Computed values

r²SCAN gives B2 ErZn in Pm3̄m an absorption of a small sphere in water (400 to 700 nm) of 16 μm²/μm³ and an absorption of a small sphere in water (700 to 1350 nm) of 6.7 μm²/μm³.

r²SCAN predicts that Sc2ZrZn8 in Immm has an absorption of a small sphere in water (400 to 700 nm) of 16 μm²/μm³ and an absorption of a small sphere in water (700 to 1350 nm) of 5.5 μm²/μm³.

r²SCAN predicts that Sr2CuAu3Sn4 in P-4m2 has an absorption of a small sphere in water (400 to 700 nm) of 20 μm²/μm³ and an absorption of a small sphere in water (700 to 1350 nm) of 7.0 μm²/μm³.

r²SCAN gives monoclinic YAuSi₃ in P2/m an absorption of a small sphere in water (400 to 700 nm) of 11 μm²/μm³ and an absorption of a small sphere in water (700 to 1350 nm) of 4.8 μm²/μm³.

r2SCAN+U predicts that tetragonal VMo₂O₆ in P4₂/mnm has an absorption of a small sphere in water (400 to 700 nm) of 10 μm²/μm³ and an absorption of a small sphere in water (700 to 1350 nm) of 16 μm²/μm³.

r²SCAN predicts that HfVSi in P4/nmm has an absorption of a small sphere in water (400 to 700 nm) of 13 μm²/μm³ and an absorption of a small sphere in water (700 to 1350 nm) of 4.4 μm²/μm³.

r²SCAN gives NiHf2S4 in Fd-3m an absorption of a small sphere in water (400 to 700 nm) of 19 μm²/μm³ and an absorption of a small sphere in water (700 to 1350 nm) of 6.7 μm²/μm³.

r²SCAN predicts that orthorhombic YRhPt in Imma has an absorption of a small sphere in water (400 to 700 nm) of 13 μm²/μm³ and an absorption of a small sphere in water (700 to 1350 nm) of 3.8 μm²/μm³.

r²SCAN predicts that tetragonal V₂Co₂Pt in P4/mbm has an absorption of a small sphere in water (400 to 700 nm) of 6.2 μm²/μm³ and an absorption of a small sphere in water (700 to 1350 nm) of 2.6 μm²/μm³.

r²SCAN gives orthorhombic HfMo in Imma an absorption of a small sphere in water (400 to 700 nm) of 10 μm²/μm³ and an absorption of a small sphere in water (700 to 1350 nm) of 5.8 μm²/μm³.

r²SCAN gives Mg6NiIn2 in P-62m an absorption of a small sphere in water (400 to 700 nm) of 8.8 μm²/μm³ and an absorption of a small sphere in water (700 to 1350 nm) of 3.0 μm²/μm³.

r²SCAN predicts that Sr3Ir4Zn4 in I-43m has an absorption of a small sphere in water (400 to 700 nm) of 25 μm²/μm³ and an absorption of a small sphere in water (700 to 1350 nm) of 3.3 μm²/μm³.

r²SCAN predicts that Mo2BC in Cmcm has an absorption of a small sphere in water (400 to 700 nm) of 9.7 μm²/μm³ and an absorption of a small sphere in water (700 to 1350 nm) of 3.5 μm²/μm³.

r2SCAN+rVV10 gives monoclinic Sr₂NiSb₂ in C2/m an absorption of a small sphere in water (400 to 700 nm) of 19 μm²/μm³ and an absorption of a small sphere in water (700 to 1350 nm) of 6.4 μm²/μm³.

r²SCAN predicts that tetragonal Ti₄PdAg in P4/mmm has an absorption of a small sphere in water (400 to 700 nm) of 14 μm²/μm³ and an absorption of a small sphere in water (700 to 1350 nm) of 3.8 μm²/μm³.

r²SCAN gives orthorhombic NiPd₃Sb₂ in Ibam an absorption of a small sphere in water (400 to 700 nm) of 22 μm²/μm³ and an absorption of a small sphere in water (700 to 1350 nm) of 5.2 μm²/μm³.

r²SCAN predicts that tetragonal Na₄MgIn₃ in P4̄m2 has an absorption of a small sphere in water (400 to 700 nm) of 12 μm²/μm³ and an absorption of a small sphere in water (700 to 1350 nm) of 4.4 μm²/μm³.

r2SCAN+rVV10 predicts that Ba2PtAuAs2 in P-6m2 has an absorption of a small sphere in water (400 to 700 nm) of 19 μm²/μm³ and an absorption of a small sphere in water (700 to 1350 nm) of 6.0 μm²/μm³.

r²SCAN gives tetragonal Ba₂Au₃GaSn₄ in P4̄m2 an absorption of a small sphere in water (400 to 700 nm) of 17 μm²/μm³ and an absorption of a small sphere in water (700 to 1350 nm) of 6.5 μm²/μm³.

r2SCAN+rVV10 predicts that cubic La₆Sn₂NF in Fm3̄m has an absorption of a small sphere in water (400 to 700 nm) of 20 μm²/μm³ and an absorption of a small sphere in water (700 to 1350 nm) of 8.4 μm²/μm³.

r²SCAN gives cubic ScPdZnIn in F4̄3m an absorption of a small sphere in water (400 to 700 nm) of 19 μm²/μm³ and an absorption of a small sphere in water (700 to 1350 nm) of 4.1 μm²/μm³.

r²SCAN predicts that Y2MgCu2 in P4/mbm has an absorption of a small sphere in water (400 to 700 nm) of 25 μm²/μm³ and an absorption of a small sphere in water (700 to 1350 nm) of 5.5 μm²/μm³.

r²SCAN gives tetragonal Zr₂PdZn in I4/mmm an absorption of a small sphere in water (400 to 700 nm) of 23 μm²/μm³ and an absorption of a small sphere in water (700 to 1350 nm) of 4.3 μm²/μm³.

r²SCAN predicts that Zr4ON3 in Cmmm has an absorption of a small sphere in water (400 to 700 nm) of 30 μm²/μm³ and an absorption of a small sphere in water (700 to 1350 nm) of 2.3 μm²/μm³.

r²SCAN predicts that tetragonal YbSn in P4/mmm has an absorption of a small sphere in water (400 to 700 nm) of 18 μm²/μm³ and an absorption of a small sphere in water (700 to 1350 nm) of 5.1 μm²/μm³.

r²SCAN gives orthorhombic Sr₈Pt₂Au₃ in Cmmm an absorption of a small sphere in water (400 to 700 nm) of 43 μm²/μm³ and an absorption of a small sphere in water (700 to 1350 nm) of 6.5 μm²/μm³.

r²SCAN predicts that orthorhombic Y₃Pd₃Ga₂ in Cmcm has an absorption of a small sphere in water (400 to 700 nm) of 27 μm²/μm³ and an absorption of a small sphere in water (700 to 1350 nm) of 4.5 μm²/μm³.

r²SCAN gives orthorhombic YScZr₂ in Amm2 an absorption of a small sphere in water (400 to 700 nm) of 13 μm²/μm³ and an absorption of a small sphere in water (700 to 1350 nm) of 4.2 μm²/μm³.

r²SCAN predicts that rhombohedral Y₈As₃PS₄ in R3̄m has an absorption of a small sphere in water (400 to 700 nm) of 8.7 μm²/μm³ and an absorption of a small sphere in water (700 to 1350 nm) of 31 μm²/μm³.

r²SCAN gives CuPtSe4 in P2/m an absorption of a small sphere in water (400 to 700 nm) of 17 μm²/μm³ and an absorption of a small sphere in water (700 to 1350 nm) of 4.6 μm²/μm³.

r²SCAN gives rhombohedral ZrTi₂C₂ in R3̄m an absorption of a small sphere in water (400 to 700 nm) of 14 μm²/μm³ and an absorption of a small sphere in water (700 to 1350 nm) of 6.5 μm²/μm³.

r²SCAN gives hexagonal LaPtAs in P6₃/mmc an absorption of a small sphere in water (400 to 700 nm) of 12 μm²/μm³ and an absorption of a small sphere in water (700 to 1350 nm) of 3.7 μm²/μm³.